First-principles data

formula & system & theory & remark & energy of molecular adsorption, with negative values meaning bound [eV] \\
\hline
amorphous SiO2 surface with an OH density of 4.1 nm⁻² & Si2H6 adsorbed, 1.45 nm² of surface per supercell & rev-vdW-DF2//r2SCAN+rVV10 & not checked against measurements; one patch of a glass that a learned potential made; the slab has a lower form & -0.51 \\